Computed values

The 99Ru Mössbauer spectrum of RuKCl4 (P-1) was studied in r2SCAN+rVV10, where its δ(Ru) relative to metallic Ru equals -0.62 mm/s, its signed quadrupole coupling constant (QCC) of Ru equals -1.38 mm/s, its zz component of the Ru electric-field-gradient tensor in its principal axis system equals -17.9 ×10²¹ V/m² and its η_Q(Ru) equals 0.08.
Within r2SCAN+rVV10, the 99Ru Mössbauer spectrum of RuTlKO4 (P-1) is found to have a δ(Ru) relative to metallic Ru of 0.38 mm/s, a signed quadrupole coupling constant (QCC) of Ru of -0.85 mm/s, a zz component of the Ru electric-field-gradient tensor in its principal axis system of -11.0 ×10²¹ V/m² and a η_Q(Ru) of 0.32.
The 99Ru Mössbauer spectrum of IrRuTe6 (P-1) was studied in r2SCAN+rVV10, where its δ(Ru) relative to metallic Ru equals -0.51 mm/s, its signed quadrupole coupling constant (QCC) of Ru equals -0.13 mm/s, its zz component of the Ru electric-field-gradient tensor in its principal axis system equals -1.62 ×10²¹ V/m² and its η_Q(Ru) equals 0.20.
The 99Ru Mössbauer spectrum of Sn4Ru4Ca3 (I-43m) was studied in r²SCAN, where its δ(Ru) relative to metallic Ru equals -0.40 mm/s, its signed quadrupole coupling constant (QCC) of Ru equals -0.30 mm/s, its zz component of the Ru electric-field-gradient tensor in its principal axis system equals -3.82 ×10²¹ V/m² and its η_Q(Ru) equals 0.00.
The 99Ru Mössbauer spectrum of RuLa3C4 (C2/m) was studied in r²SCAN, where its δ(Ru) relative to metallic Ru equals 0.03 mm/s, its signed quadrupole coupling constant (QCC) of Ru equals -1.72 mm/s, its zz component of the Ru electric-field-gradient tensor in its principal axis system equals -22.2 ×10²¹ V/m² and its η_Q(Ru) equals 0.04.
The 99Ru Mössbauer spectrum of RuSnCaO6 (P-31c) was studied in r²SCAN, where its δ(Ru) relative to metallic Ru equals 0.30 mm/s, its signed quadrupole coupling constant (QCC) of Ru equals 0.29 mm/s, its zz component of the Ru electric-field-gradient tensor in its principal axis system equals 3.73 ×10²¹ V/m² and its η_Q(Ru) equals 0.00.
The 99Ru Mössbauer spectrum of Tl2RuCl2F4 (P-1) was studied in r²SCAN, where its δ(Ru) relative to metallic Ru equals -0.32 mm/s, its signed quadrupole coupling constant (QCC) of Ru equals 1.35 mm/s, its zz component of the Ru electric-field-gradient tensor in its principal axis system equals 17.4 ×10²¹ V/m² and its η_Q(Ru) equals 0.12.
Within r²SCAN, the 99Ru Mössbauer spectrum of Ru2K3RbO8 (P-3m1) is found to have a δ(Ru) relative to metallic Ru of 0.47 mm/s, a signed quadrupole coupling constant (QCC) of Ru of 0.06 mm/s, a zz component of the Ru electric-field-gradient tensor in its principal axis system of 0.72 ×10²¹ V/m² and a η_Q(Ru) of 0.06.
The 99Ru Mössbauer spectrum of RuCaCs2H6 (P-3m1) was studied in r²SCAN, where its δ(Ru) relative to metallic Ru equals -0.31 mm/s, its signed quadrupole coupling constant (QCC) of Ru equals 0.26 mm/s, its zz component of the Ru electric-field-gradient tensor in its principal axis system equals 3.40 ×10²¹ V/m² and its η_Q(Ru) equals 0.00.
The 99Ru Mössbauer spectrum of Fe2RuSi (F-43m) was studied in r²SCAN, where its δ(Ru) relative to metallic Ru equals -0.27 mm/s and its signed quadrupole coupling constant (QCC) of Ru equals 0.00 mm/s.
Within r²SCAN, the 99Ru Mössbauer spectrum of Ru6Ca4O19 (I23) is found to have a δ(Ru) relative to metallic Ru of 0.07 mm/s, a signed quadrupole coupling constant (QCC) of Ru of -0.38 mm/s, a zz component of the Ru electric-field-gradient tensor in its principal axis system of -4.89 ×10²¹ V/m² and a η_Q(Ru) of 0.20.
The 99Ru Mössbauer spectrum of Ru2PrP2 (I4/mmm) was studied in r²SCAN, where its δ(Ru) relative to metallic Ru equals -0.42 mm/s, its signed quadrupole coupling constant (QCC) of Ru equals 0.23 mm/s, its zz component of the Ru electric-field-gradient tensor in its principal axis system equals 2.98 ×10²¹ V/m² and its η_Q(Ru) equals 0.00.
The 99Ru Mössbauer spectrum of RuFe3 (P4/mmm) was studied in r²SCAN, where its δ(Ru) relative to metallic Ru equals -0.11 mm/s, its signed quadrupole coupling constant (QCC) of Ru equals -0.36 mm/s, its zz component of the Ru electric-field-gradient tensor in its principal axis system equals -4.62 ×10²¹ V/m² and its η_Q(Ru) equals 0.00.
The 99Ru Mössbauer spectrum of Ni9RuAl2 (P4/mmm) was studied in r²SCAN, where its δ(Ru) relative to metallic Ru equals -0.03 mm/s, its signed quadrupole coupling constant (QCC) of Ru equals 0.10 mm/s, its zz component of the Ru electric-field-gradient tensor in its principal axis system equals 1.25 ×10²¹ V/m² and its η_Q(Ru) equals 0.00.
The 99Ru Mössbauer spectrum of AuRu2Nb3 (P4/mmm) was studied in r²SCAN, where its δ(Ru) relative to metallic Ru equals 0.08 mm/s, its signed quadrupole coupling constant (QCC) of Ru equals 0.15 mm/s, its zz component of the Ru electric-field-gradient tensor in its principal axis system equals 1.98 ×10²¹ V/m² and its η_Q(Ru) equals 0.00.
The 99Ru Mössbauer spectrum of Rh5RuSc6 (Cmmm) was studied in r²SCAN, where its δ(Ru) relative to metallic Ru equals -0.15 mm/s, its signed quadrupole coupling constant (QCC) of Ru equals -0.07 mm/s, its zz component of the Ru electric-field-gradient tensor in its principal axis system equals -0.87 ×10²¹ V/m² and its η_Q(Ru) equals 0.56.
Within r²SCAN, the 99Ru Mössbauer spectrum of Ag2RuLa6 (P2_1/c) is found to have a δ(Ru) relative to metallic Ru of 0.12 mm/s, a signed quadrupole coupling constant (QCC) of Ru of 1.03 mm/s, a zz component of the Ru electric-field-gradient tensor in its principal axis system of 13.3 ×10²¹ V/m² and a η_Q(Ru) of 0.94.
The 99Ru Mössbauer spectrum of CaTiRuO6 (P-3) was studied in r²SCAN, where its δ(Ru) relative to metallic Ru equals 0.28 mm/s, its signed quadrupole coupling constant (QCC) of Ru equals -0.14 mm/s, its zz component of the Ru electric-field-gradient tensor in its principal axis system equals -1.80 ×10²¹ V/m² and its η_Q(Ru) equals 0.00.
The 99Ru Mössbauer spectrum of RuScBa2O6 (Fm-3m) was studied in r²SCAN, where its δ(Ru) relative to metallic Ru equals 0.04 mm/s, its signed quadrupole coupling constant (QCC) of Ru equals 0.00 mm/s, its zz component of the Ru electric-field-gradient tensor in its principal axis system equals -0.025 ×10²¹ V/m² and its η_Q(Ru) equals 0.00.
The 99Ru Mössbauer spectrum of In3RuSc4 (P4/mmm) was studied in r²SCAN, where its δ(Ru) relative to metallic Ru equals -0.06 mm/s, its signed quadrupole coupling constant (QCC) of Ru equals 0.51 mm/s, its zz component of the Ru electric-field-gradient tensor in its principal axis system equals 6.57 ×10²¹ V/m² and its η_Q(Ru) equals 0.00.
The 99Ru Mössbauer spectrum of Ru2LaCaSi2 (P4mm) was studied in r²SCAN, where its δ(Ru) relative to metallic Ru equals -0.29 mm/s, its signed quadrupole coupling constant (QCC) of Ru equals 0.55 mm/s, its zz component of the Ru electric-field-gradient tensor in its principal axis system equals 7.09 ×10²¹ V/m² and its η_Q(Ru) equals 0.35.
The 99Ru Mössbauer spectrum of Au2Ru2La5 (Cmce) was studied in r²SCAN, where its δ(Ru) relative to metallic Ru equals 0.13 mm/s, its signed quadrupole coupling constant (QCC) of Ru equals -0.32 mm/s, its zz component of the Ru electric-field-gradient tensor in its principal axis system equals -4.07 ×10²¹ V/m² and its η_Q(Ru) equals 0.62.
The 99Ru Mössbauer spectrum of RuFeBa2O6 (Fm-3m) was studied in r²SCAN, where its δ(Ru) relative to metallic Ru equals -0.02 mm/s, its signed quadrupole coupling constant (QCC) of Ru equals -0.02 mm/s, its zz component of the Ru electric-field-gradient tensor in its principal axis system equals -0.21 ×10²¹ V/m² and its η_Q(Ru) equals 0.00.
Within r²SCAN, the 99Ru Mössbauer spectrum of Al3Ru4Cr (I4/mmm) is found to have a δ(Ru) relative to metallic Ru of -0.28 mm/s, a signed quadrupole coupling constant (QCC) of Ru of 0.24 mm/s, a zz component of the Ru electric-field-gradient tensor in its principal axis system of 3.06 ×10²¹ V/m² and a η_Q(Ru) of 0.41.